Simulation summary

[GGA-PBEsol] CaLa2CoBi (P2/m), La-site Ce, 1 in 12: substitution energy = -0.08 eV